We ran r2SCAN ΔSCF on the O atom (of those within 4 Å) whose 1s level changes most at an O vacancy holding two H (charge 0) in amorphous InGaZnO$_4$ quenched at 270 K/ps (remark: not checked against measurements; a learned potential made the glass; some sites include a lasting rearrangement of the glass) and found that its core-level O 1s binding-energy shift (relative to its element's mean in the defect-free film, mean over 8 sites) is 0.18 eV, its core-level O 1s binding-energy shift (relative to its element's mean in the defect-free film, lowest of 8 sites) is -0.76 eV, its core-level O 1s binding-energy shift (relative to its element's mean in the defect-free film, highest of 8 sites) is 0.61 eV and its scatter (1σ) of the core-level O 1s binding-energy shift (over 8 sites) is 0.46 eV.